Computed values

Formula & Symmetry & Case & Method & Remark & Result \\
\hline
(100) La$_{4}$Sn$_{2}$Sb surface & I-42d, no. 122 & - & r²SCAN & on the second side of (100), next to La & DFT-r2SCAN reaction barrier for CH$_{4}$ dissociation from the adsorbed molecular precursor 0.86 eV; r2SCAN E$_{act}$ for surface dissociation of CH$_{4}$ (gas-phase initial state) 0.664 eV; final-state energy for CH$_{4}$ dissociation onto adjacent sites (r2SCAN) -0.74 eV; transition-state energy E$_{TS}$ for dissociative adsorption of CH$_{4}$ (r²SCAN) 0.66 eV \\
(101) FeB-type hafnium monoboride surface & - & - & r²SCAN & on the Hf side of (101), next to Hf & DFT-r2SCAN reaction barrier for CH$_{4}$ dissociation from the adsorbed molecular precursor 0.33 eV; r2SCAN E$_{act}$ for surface dissociation of CH$_{4}$ (gas-phase initial state) 0.082 eV; final-state energy for CH$_{4}$ dissociation onto adjacent sites (r2SCAN) -1.77 eV; transition-state energy E$_{TS}$ for dissociative adsorption of CH$_{4}$ (r²SCAN) 0.08 eV \\
(11-20) Sr$_{4}$ZrO$_{6}$ surface & R-3c, no. 167 & - & r²SCAN & on (11−20), C next to Sr, H to O and Sr & DFT-r2SCAN reaction barrier for CH$_{4}$ dissociation from the adsorbed molecular precursor 0.73 eV; r2SCAN E$_{act}$ for surface dissociation of CH$_{4}$ (gas-phase initial state) 0.534 eV; transition-state energy E$_{TS}$ for dissociative adsorption of CH$_{4}$ (r²SCAN) 0.53 eV \\
Sc6FeSb2 & P-62m & (10-10) surface & r²SCAN & on (10−10), next to Sc & DFT-r2SCAN reaction barrier for CH$_{4}$ dissociation from the adsorbed molecular precursor 0.65 eV; r2SCAN E$_{act}$ for surface dissociation of CH$_{4}$ (gas-phase initial state) 0.481 eV; final-state energy for CH$_{4}$ dissociation onto adjacent sites (r2SCAN) -1.44 eV; transition-state energy E$_{TS}$ for dissociative adsorption of CH$_{4}$ (r²SCAN) 0.48 eV \\
(12-31) Ba$_{2}$Mg$_{12}$Zn$_{7}$ surface & P-6, no. 174 & - & r²SCAN & on the MgZn2 side of (12−31), C next to Ba and Mg, H to Ba, Mg and Zn & DFT-r2SCAN reaction barrier for CH$_{4}$ dissociation from the adsorbed molecular precursor 1.44 eV; r2SCAN E$_{act}$ for surface dissociation of CH$_{4}$ (gas-phase initial state) 1.28 eV; final-state energy for CH$_{4}$ dissociation onto adjacent sites (r2SCAN) 0.14 eV; transition-state energy E$_{TS}$ for dissociative adsorption of CH$_{4}$ (r²SCAN) 1.28 eV \\
(210) TiNiGe surface & Pnma, no. 62 & - & r²SCAN & on (210), next to Ni & DFT-r2SCAN reaction barrier for CH$_{4}$ dissociation from the adsorbed molecular precursor 0.80 eV; r2SCAN E$_{act}$ for surface dissociation of CH$_{4}$ (gas-phase initial state) 0.587 eV; transition-state energy E$_{TS}$ for dissociative adsorption of CH$_{4}$ (r²SCAN) 0.59 eV \\
(131) NbCoB$_{3}$ surface & Cmcm, no. 63 & - & r²SCAN & on (131), C next to Nb, H to B and Nb & DFT-r2SCAN reaction barrier for CH$_{4}$ dissociation from the adsorbed molecular precursor 0.97 eV; r2SCAN E$_{act}$ for surface dissociation of CH$_{4}$ (gas-phase initial state) 0.807 eV; transition-state energy E$_{TS}$ for dissociative adsorption of CH$_{4}$ (r²SCAN) 0.81 eV \\
(10-12) SrAgP surface & P6$_{3}$/mmc, no. 194 & - & r²SCAN & on (10−12), C next to Sr, H to P and Sr & DFT-r2SCAN reaction barrier for CH$_{4}$ dissociation from the adsorbed molecular precursor 1.43 eV; r2SCAN E$_{act}$ for surface dissociation of CH$_{4}$ (gas-phase initial state) 1.263 eV; transition-state energy E$_{TS}$ for dissociative adsorption of CH$_{4}$ (r²SCAN) 1.26 eV \\
(010) Cu$_{2}$ZnSiTe$_{3}$S surface & Cm, no. 8 & - & r²SCAN & on (010), next to Cu & DFT-r2SCAN reaction barrier for CH$_{4}$ dissociation from the adsorbed molecular precursor 1.75 eV; r2SCAN E$_{act}$ for surface dissociation of CH$_{4}$ (gas-phase initial state) 1.64 eV; transition-state energy E$_{TS}$ for dissociative adsorption of CH$_{4}$ (r²SCAN) 1.64 eV \\
CdAsP & P43212 & (001) surface & r²SCAN & on (001), C next to Cd, H to Cd and P & DFT-r2SCAN reaction barrier for CH$_{4}$ dissociation from the adsorbed molecular precursor 2.07 eV; r2SCAN E$_{act}$ for surface dissociation of CH$_{4}$ (gas-phase initial state) 1.958 eV; transition-state energy E$_{TS}$ for dissociative adsorption of CH$_{4}$ (r²SCAN) 1.96 eV \\
(10-12) LaHgGa surface & P6$_{3}$mc, no. 186 & - & r²SCAN & on the Ga side of (10−12), C next to La, H to Ga and La & DFT-r2SCAN reaction barrier for CH$_{4}$ dissociation from the adsorbed molecular precursor 1.20 eV; r2SCAN E$_{act}$ for surface dissociation of CH$_{4}$ (gas-phase initial state) 0.972 eV; transition-state energy E$_{TS}$ for dissociative adsorption of CH$_{4}$ (r²SCAN) 0.97 eV \\
(101) Cu$_{2}$Ga$_{2}$Te$_{3}$S surface & C2, no. 5 & - & r²SCAN & on (101), C next to Ga, H to Ga and S & DFT-r2SCAN reaction barrier for CH$_{4}$ dissociation from the adsorbed molecular precursor 1.91 eV; r2SCAN E$_{act}$ for surface dissociation of CH$_{4}$ (gas-phase initial state) 1.826 eV; transition-state energy E$_{TS}$ for dissociative adsorption of CH$_{4}$ (r²SCAN) 1.83 eV \\